| Compound | System | Functional | Remark | Solute binding energy relative to a substitutional site in bulk CoSi, negative if bound [eV] |
|---|---|---|---|---|
| Ru_Co substitutional defect at the coincidence-site interface of B20-type CoSi(001) and Ti-terminated TiN(111) | substitutional at the most loosely packed Co site, 1.15 nm² per solute, 6:15 supercell matching, rotation 0°, in-plane strain in TiN of 1.5% and -2.4% | r²SCAN | not checked against measurements; an idealized interface, with no sites tried inside the TiN; r2SCAN probably overstates its magnetism; the host has moments that may be an artifact; the interface was relaxed in a higher electronic state | -0.83 |